Computed values

PBEsol ΔSCF on r²SCAN+rVV10 geometries run on amorphous SiO2 with 2.1 OSiMe3 and 2.1 OH per nm², O atom (in CH2O2; bonded to C, and to Si of the surface) of reacted HCOOH (turned into C2H5O2 (with CH3 from the slab, on Si)), coverage 0.69 per nm² (remark: its lab check passed, but had no case like this; one small patch, and a learned potential made the glass; the surface is metastable, as it has a lower form; other products may be lower) finished: O 1s binding energy (referenced to the vacuum level of the adsorbate-free surface, calibrated to one measured line) = 536.68 eV, O 1s chemical shift referenced to the substrate's own O 1s line = -0.86 eV
PBEsol ΔSCF on r²SCAN+rVV10 geometries run on amorphous InGaZnO4 with 6.9 OH groups/nm², O atom (in Cl3HOTa; bonded to H and Ta) of the adsorbed product of the step O-TaCl4* + H2O → O-TaCl3(OH)* + HCl (earlier: TaCl5 binds at O-H and loses Cl as HCl), surface coverage 0.86 nm⁻² (remark: its lab check passed, but had no case like this; one small patch, and a learned potential made the glass; the surface is metastable, as it has a lower form; the product may have lower forms) finished: O 1s binding energy (referenced to the vacuum level of the adsorbate-free surface, calibrated to one measured line) = 536.92 eV, O 1s chemical shift referenced to the substrate's own O 1s line = 2.28 eV
r²SCAN ΔSCF on r²SCAN+rVV10 geometries run on bare (0001) surface of α-Al2O3, O atom (in C2H3O2; bonded to C; accepting an H bond from O) of reacted acetic acid (split into C2H3O2 (on Al) and H (on O)), surface coverage 0.73 nm⁻² (remark: other products may be lower) finished: O 1s binding energy (referenced to the vacuum level of the adsorbate-free surface, calibrated to one measured line) = 537.10 eV, O 1s chemical shift referenced to the substrate's own O 1s line = 1.76 eV, initial-state O 1s chemical shift referenced to the substrate signal = 1.11 eV, ΔBE_final(O 1s) vs. substrate peak = 0.65 eV
HSE06 ΔSCF on r²SCAN+rVV10 geometries run on hydroxylated monoclinic ZrO2(-111), with 4.5 bridging OH per nm², surface O atom (bonded to 2 H and Zr; donating an H bond to O, donating an H bond to S; 0.6 Å above the adsorbate-free surface's top heavy atom) beside reacted H2S (split into SH (on Zr) and H (on O)), coverage 0.75 per nm² (remark: its lab check passed, but had no case like this; other products may be lower) finished: O 1s binding energy (referenced to the vacuum level of the adsorbate-free surface, calibrated to one measured line) = 537.86 eV, O 1s chemical shift referenced to the substrate's own O 1s line = 3.23 eV
PBEsol ΔSCF on r²SCAN+rVV10 geometries run on Si0.5Ge0.5(100)-2×1 with 1 ML of H (one on every dimer atom), O atom (in CH3O2; bonded to H and C) of reacted HCOOH (turned into CH3O2 (with H from the slab, on Si)), surface coverage 0.82 nm⁻² (remark: one random arrangement of the alloy; other products may be lower) finished: O 1s binding energy (referenced to the vacuum level of the adsorbate-free surface, calibrated to one measured line) = 537.41 eV
PBEsol ΔSCF on r²SCAN+rVV10 geometries run on HfO2(-111) (monoclinic, clean surface), surface O atom (bonded to 2 Hf, and to Hf of the adsorbate; 0.1 Å above the adsorbate-free surface's top heavy atom) beside intact adsorbed Hf(NEtMe)4, surface coverage 0.76 nm⁻² (remark: its lab check passed, but had no case like this) finished: O 1s binding energy (referenced to the vacuum level of the adsorbate-free surface, calibrated to one measured line) = 535.00 eV, O 1s chemical shift referenced to the substrate's own O 1s line = -0.65 eV
PBEsol ΔSCF on r²SCAN+rVV10 geometries run on pristine (010) facet of β-phase Ga2O3, surface O atom (bonded to 2 Ga; level with the surface's top heavy atom; one of 8 alike) (remark: its lab check passed, but had no case like this; the surface is metastable, as it has a lower form) finished: EB(O 1s) (E_vac = 0, calibrated to one experimental line) = 535.62 eV, O 1s chemical shift referenced to the substrate's own O 1s line = -0.80 eV
RPBE ΔSCF on r²SCAN+rVV10 geometries run on bare Rh(111) surface, O atom (bonded to H, and to 3 Rh of the surface) of intact adsorbed OH, surface coverage 1.01 nm⁻² finished: O 1s binding energy (referenced to the Fermi level, calibrated to one measured line) = 531.31 eV
PBEsol ΔSCF on r²SCAN+rVV10 geometries run on bare W(110) surface, O atom (in C5MoO5; bonded to C, and to W of the surface) of the adsorbed product of the step Mo(CO)6 → Mo(CO)5* + CO*, surface coverage 0.88 nm⁻² (remark: its lab check passed, but had no case like this; the product may have lower forms) finished: O 1s binding energy (referenced to the Fermi level, calibrated to one measured line) = 530.90 eV
r²SCAN ΔSCF on r²SCAN+rVV10 geometries run on (111) face of TiN with a full O adlayer, one-third H-capped, occupying the positions of the missing next N layer, surface O atom (bonded to 3 Ti, and to Hf of the adsorbate; 0.2 Å above the adsorbate-free surface's top heavy atom) beside intact adsorbed HfI4, surface coverage 1.08 nm⁻² (remark: its lab check passed, but had no case like this; an idealized termination) finished: O 1s binding energy (referenced to the Fermi level, calibrated to one measured line) = 531.37 eV
RPBE ΔSCF on r²SCAN+rVV10 geometries run on bare Al(111), O atom (bonded to C, and to Al of the surface; accepting an H bond from O) of intact adsorbed acetylacetone (enol), coverage 0.91 per nm² (remark: its lab check passed, but had no case like this) finished: O 1s binding energy (referenced to the Fermi level, calibrated to one measured line) = 531.36 eV
r²SCAN ΔSCF on r²SCAN+rVV10 geometries run on bare Mo(110) surface, O atom (in C6H5CoO; bonded to C, and to 2 Mo of the surface) of the adsorbed product of the step CoCp(CO)2 → Co(C5H5)(CO)* + CO*, surface coverage 0.89 nm⁻² (remark: its lab check passed, but had no case like this; the product may have lower forms) finished: O 1s binding energy (referenced to the Fermi level, calibrated to one measured line) = 531.16 eV
RPBE ΔSCF on r²SCAN+rVV10 geometries run on Ir(111), with a quarter layer of O in fcc hollows (2×2), O atom (in CO; bonded to C) of reacted Mo(CO)6 (split into C5MoO5 (on Ir and O) and CO (on Ir)), coverage 0.98 per nm² (remark: its lab check passed, but had no case like this; other products may be lower) finished: O 1s binding energy (referenced to the Fermi level, calibrated to one measured line) = 530.26 eV
LAK ΔSCF on r²SCAN geometries run on orthorhombic Hf0.5Zr0.5O2 capacitor with W(001) electrodes, O atom (bonded to 2 Hf at 2.03 to 2.08 Å and 1 W at 2.04 Å; 2.1 Å into the orthorhombic Hf0.5Zr0.5O2 from the electrode's outer plane that the polarization points towards) in a stack (remark: atoms' shifts narrowly missed their lab check; one small model of the interface; the oxide's binding energies are probably too high) finished: O 1s binding energy relative to the Fermi level, calibrated to one measured line = 530.84 eV